Computed values

PBE+D3(BJ) predicts that ordered W$_{0.25}$Mo$_{0.75}$S$_{2}$ (Pmm2) (+5.4% shear strain between [100] and [010]) has a lowest optical phonon at the zone centre (negative if imaginary) of 25.57 cm⁻¹, a mean electronic relative permittivity of 12.52 and a long-wavelength refractive index (mean over directions) of 3.538.
CHGNet 0.3.0 (machine-learned potential) predicts that TiNbO$_{4}$ (I$\bar{4}$m2) (+0.8% biaxial strain in the (001) plane) has an energy relative to the unstrained cell of 0.957 meV/atom and a mean in-plane stress, positive in tension of 1.432 GPa.
DFT (PBEsol) predicts that Na$_{2}$ScBiSb (P4/nmm) (+2.4% biaxial strain in the (001) plane) (remark: doubtful) has an energy relative to the unstrained cell of 9.310 meV/atom.
LDA+SOC predicts that a two-dimensional crystal of GeSc$_{2}$SeTe$_{3}$ (+0.5% biaxial strain in its plane) (remark: doubtful) has a work function of 4.93 eV.